{"compound": "LaAu3S3", "space_group": "Fddd", "method": "r²SCAN+rVV10", "E_form [eV atom⁻¹]": -0.88}
{"compound": "Lu2AlWN5", "space_group": "P4/nmm", "system": "no spin", "method": "r2SCAN", "E_form [eV atom⁻¹]": -1.31}